Calculated properties

- Y3Ir7Zn2 (R-3m): r2SCAN PDOS(E_F) of yttrium 4d orbitals per eV per atom of Y 0.55, PDOS(E_F) of iridium 5d orbitals per eV per atom of Ir 0.63, PDOS(E_F) of zinc 3d orbitals per eV per atom of Zn 0.024
- C15H12BrNO2S (P-1, No. 2): r2SCAN+rVV10 electron density-of-states effective mass 7.2 m₀, effective conduction band density of states (300 K) 4.9e+20 cm^-3, spacing of the two lowest CBs 0.10 eV, effective hole mass 8.5 m₀, m_dh* 7.6 m₀, N_v at 300 K 5.2e+20 cm^-3
- C26H16N4O4 (P-1, No. 2): HSE06 theoretical smallest valence-to-conduction band separation at the same k-point 2.41 eV, theoretical SOC-corrected band gap 2.41 eV
- Cs2TlMnBr6 (Fm-3m): HSE06 theoretical energy band gap 0.00 eV
- ZrRhGe2 (Pbam, No. 55): r2SCAN maximum ρλ over the transport axes 39.7 ×10⁻¹⁶ Ω m²
- Ca2YHfSb4 (P2/m, No. 10): r2SCAN+rVV10 V/N 29.2 Å^3/atom
- BaPdRhO6 (P312, No. 149): r2SCAN n(O 2p) per atom summed over filled states 4.8, DOS-weighted average of E − E_VBM over occupied O 2p states -2.97 eV
- Ba3AgNb2O9 (C2/m, No. 12): r2SCAN electron band mass 1.70 m₀
- YScCu4 (F-43m, No. 216): r2SCAN electric field gradient V_zz at Y 0.00 ×10²¹ V/m², electric field gradient V_zz at Sc 0.00 ×10²¹ V/m², electric field gradient V_zz at Cu -2.77 ×10²¹ V/m², (V_xx − V_yy)/V_zz at the Cu site 0.00, magnitude of the Cu quadrupole coupling constant 14.7 MHz, frequency of the uppermost Cu NQR line 7.36 MHz
- C18H24CdN10O6 (P-1): r2SCAN+rVV10 shifted to the HSE06 gap refractive index at 589 nm for light polarized at 36° to b 1.63, principal refractive index at 589 nm (axis inclined 22° to c) 1.71, refractive index n at 21° from [100] (λ = 589 nm) 1.83
- CaAg2In2 (C2/m, No. 12): r2SCAN V/N 24.4 Å^3/atom
- vanadium(III) phosphate (Pnma, No. 62): r2SCAN+U Curie–Weiss θ -50 K